Computed values

r2SCAN predicts that NaBa2ReN4 (P21/m) has a B/G of 2.37, a compressional wave velocity of 3.86 km/s, a transverse wave speed c_T of 2.01 km/s, a v_m of 2.25 km/s, a θ_D of 254 K and a κ_min of 0.63 W/(m·K).
r2SCAN predicts that La4Ir6O19 (I23, cubic) has a hydrostatic pressure coefficient of the energy gap of -10.5 meV/GPa, a calculated volume deformation potential of the band gap a_V of 1.44 eV, a calculated V(∂E_g^dir/∂V) of 2.23 eV, a log-log slope of magnetic moment versus volume of 0.34 and a modulus of hydrostatic compression of 137 GPa.
r2SCAN predicts that Hf2MoCo (P4/mmm, tetragonal) has an unsigned on-site spin magnetic moment (Co, w/ SOC) of 1.27 Bohr magnetons.
r²SCAN+U+rVV10 gives KIn2TiBr6 (P-1, triclinic) a hole effective mass m_h* at 7° from [100] of 0.95 m₀, a hole effective mass along a direction 20° from [1−1−1] of 2.3 m₀ and a hole effective mass at 19 degrees from the direction perpendicular to the ab plane of 5.5 m₀.
r2SCAN gives K3NbO(AsO4)2 (Pnma, orthorhombic) a n(K 3p) per atom summed over filled states of 6.0, an occupied K 3p band center relative to the valence band maximum of -11.03 eV, a n(Nb 4d) per atom summed over filled states of 2.6, an occupied Nb 4d band center relative to the valence band maximum of -3.48 eV, a n(As 4s) per atom summed over filled states of 0.5 and an occupied As 4s band center relative to the valence band maximum of -8.06 eV.
r2SCAN gives SrAu4ZnAl2 (R-3m, rhombohedral) an electronic density of states N(E_F) with SO coupling of 0.34 per eV per atom.
r2SCAN gives Ba3Ta6Si4O26 (P-62m, hexagonal) an average Bader charge of Ba of 1.67 e, an average Bader charge of Ta of 3.09 e, an average Bader charge of Si of 3.34 e and an average Bader charge of O of -1.42 e.
r2SCAN gives Ba2SrCaAu (P4/mmm) an ε′(633 nm) of -8.4 and an imaginary permittivity ε″ at 633 nm of 4.5.
r²SCAN shifted to the HSE06 gap gives double perovskite Ba2TbOsO6 (remark: 4f levels left out) a n(0) of 2.21, an electronic contribution to the dielectric constant of 4.91, a refractive index at 589 nm of 2.37, an energy at which direct absorption first reaches 1 per micrometre of 2.79 eV, a calculated onset–gap separation (E_onset − E_gap) of 0.91 eV and an energy at which direct absorption first reaches 10 per micrometre of 2.88 eV.
r2SCAN gives NiPdSi2 (P21/m, monoclinic) a zz component of the Ni electric-field-gradient tensor in its principal axis system of -2.24 ×10²¹ V/m², an electric field gradient asymmetry η at the nickel nucleus of 0.35, a Ni quadrupolar coupling constant C_Q (absolute value) of 8.76 MHz, a highest NQR transition frequency for Ni of 4.47 MHz, a zz component of the Pd electric-field-gradient tensor in its principal axis system of 4.13 ×10²¹ V/m² and an electric field gradient asymmetry η at the palladium nucleus of 0.41.
r2SCAN gives Zr2ZnC (Cmcm, orthorhombic) a ΔE_f of -0.69 eV per atom.
r²SCAN+rVV10 predicts that SiCH2Cl3 (P21/c, monoclinic) has an electron effective mass m* of 0.63 m₀.
r2SCAN gives MgAg5Ga (P4/mmm, tetragonal) an imaginary part of the interband dielectric function at 3 eV of 3.9 and an imaginary part of the interband dielectric function at 5 eV of 3.4.
r2SCAN predicts that Ni3CuGa2 (P4/mmm, tetragonal) has a Ni 3d PDOS at E_F (states/eV/Ni atom) of 0.58, a Cu 3d PDOS at E_F (states/eV/Cu atom) of 0.12, a Ga 4s PDOS at E_F (states/eV/Ga atom) of 0.042 and a Ga 4p PDOS at E_F (states/eV/Ga atom) of 0.25.
r2SCAN predicts that Sc8NSe4S3 (R-3m, rhombohedral) has a σ_abs/V for a small spherical nanoparticle in water at λ = 400–700 nm of 28 μm²/μm³ and a σ_abs/V for a small spherical nanoparticle in water at λ = 700–1350 nm of 9.0 μm²/μm³.
r2SCAN predicts that SrYMgIn (F-43m, cubic) has a L* value of 80, an a* of 1, a color parameter b* of -1 and a CIELAB chroma C* of 1.
r2SCAN gives BaMgAuSn2 (I-4m2, tetragonal) a D(E_F) of 0.25 per eV per atom.
r2SCAN gives Co8MnS8 (Fm-3m, cubic) an unscreened Drude ħω_p of 1.54 eV, a first (lowest) plasmon energy of 22.18 eV, a quasi-static Q_LSPR (−ε_1/ε_2) at 633 nm of 0.11, a solar absorptance of an opaque sample of 44 %, a daylight transmittance of a 10 nm film of 27 % and an interband ε_2 averaged over 800–2500 nm of 34.
r²SCAN+rVV10 shifted to the HSE06 gap gives C10H13ClN4O3 (P-1, triclinic) an energy at which direct absorption first reaches 1 per micrometre of 4.91 eV, a calculated onset–gap separation (E_onset − E_gap) of 0.00 eV, an energy at which direct absorption first reaches 10 per micrometre of 4.93 eV, a direct-transition absorption coefficient α(589 nm) of 0.00 per μm and a limiting efficiency of a 0.5-micrometre-thick solar cell based on the direct absorption spectrum of 0.0 %.
r2SCAN gives ScPt2In2 (Pmmn, orthorhombic) an ω_p of 4.92 eV, a v_F,rms of 6.27 ×10⁵ m/s, a ρλ of 13.5 ×10⁻¹⁶ Ω m², a ħω_p,min of 3.33 eV, a maximum Drude plasma frequency of 5.65 eV and a figure of merit ρλ along the optimal transport axis of 10.7 ×10⁻¹⁶ Ω m².
r²SCAN+U+rVV10 gives RbCoRhCl6 (C2, monoclinic) an energy above the ground-state hull of 37 meV per atom and a mass density of 3.15 g/cm^3.
r2SCAN predicts that AgTiF5 (C2/c, monoclinic) has a hydrostatic pressure coefficient of the energy gap of -50.8 meV/GPa, a calculated volume deformation potential of the band gap a_V of 0.92 eV, a calculated V(∂E_g^dir/∂V) of 0.92 eV and a modulus of hydrostatic compression of 18.1 GPa.
r2SCAN predicts that Sc4PbC2S (P-6m2, hexagonal) has a zz component of the Pb electric-field-gradient tensor in its principal axis system of -84.4 ×10²¹ V/m², an electric field gradient asymmetry η at the lead nucleus of 0.00, a zz component of the C electric-field-gradient tensor in its principal axis system of 0.41 ×10²¹ V/m², an electric field gradient asymmetry η at the carbon nucleus of 0.00, a zz component of the S electric-field-gradient tensor in its principal axis system of 2.19 ×10²¹ V/m² and an electric field gradient asymmetry η at the sulfur nucleus of 0.00.
r2SCAN gives Sr2MnZn2As2O2 (I4/mmm) an elastic constant C11 of 144 GPa, an elastic constant C12 of 89.9 GPa, an elastic constant C13 of 34.0 GPa, an elastic constant C33 of 91.8 GPa, an elastic constant C44 of 45.0 GPa and an elastic constant C66 of 58.2 GPa.